Calculated properties

Crystal	Symmetry	Case	Functional	Remark	Mean electron mass [electron masses]	experiment
InGaSTe	Pm	+1.6% biaxial strain in the (001) plane	AM05	doubtful: the k-points may have missed a band edge, or a crossing of bands	0.36	-
anatase TiO2	-	+0.8% (100) biaxial strain	GFN1-xTB (tight binding)	doubtful	1.06	unstrained TiO2 (anatase, I41/amd): electron mass 1 m_e (single crystal)
LiAlS2	P3m1	-	PBEsol	-	0.26	-
orthorhombic GeS	No. 62	+1% (100) biaxial strain	rSCAN	-	0.28	-
BaZnFeH6	No. 216	-	PBEsol	-	1.15	-
InLiTe	No. 62	-	LDA	-	0.23	-
LaYAl2O6	No. 123	-	PBE	-	0.50	-
MgCdZn2O4	No. 38	+1.6% uniaxial deformation along [010], cell otherwise fixed	PBEsol	-	0.17	-
Ti3SiO8	No. 10	-	PBEsol	-	0.94	-
HfTiN2Cl2	No. 25	-	WC	doubtful	0.46	-
GaAlO3	No. 8	-0.8% (100) biaxial strain	PBEsol	-	0.32	-
ordered Ge0.25Si0.75	No. 115	-	PBEsol	doubtful: the gap is so narrow that the bands may be inverted	0.28	-
ordered Si0.75Ge0.25O2	No. 47	uniaxially strained by +1.5% along [100]	r²SCAN	-	0.43	-
rock-salt NaBr	No. 225	-	PBE+D3	-	0.32	-
Ruddlesden-Popper Sr2SnO4	I4/mmm	-2% biaxial strain in the (001) plane	PBEsol	-	0.35	-
ReLi2Cl6	No. 148	-	PBEsol	not the ground state; doubtful	1.98	-
Sc2SeTe2	-	freestanding sheet	PBE	-	0.55	-
AgAlPt3O8	No. 160	+2% (0001) biaxial strain	PBEsol	doubtful	1.26	-
ScNbO4	No. 115	-	PBE	doubtful	0.64	-
GaB2N2P	No. 156	under an applied pressure of 15 GPa	LDA	-	0.40	-
Cu2AlGaO4	P-3m1	-2.4% biaxial strain in the (10-10) plane, other dimensions held	PBE	-	0.57	-
Hf2TiO6	No. 71	-	r²SCAN	doubtful	2.81	-
W2MoS6	-	freestanding sheet	GLLB-SC	-	0.38	-
Pb2HfZrO6	No. 123	-	LAK	doubtful	0.30	-